Computed values

r²SCAN-L gives Cu2AgC3N3S3 (Cm) an enthalpy of mixing ΔH_mix from the R3m end members CuCNS and AgCNS of 2.765 meV atom⁻¹.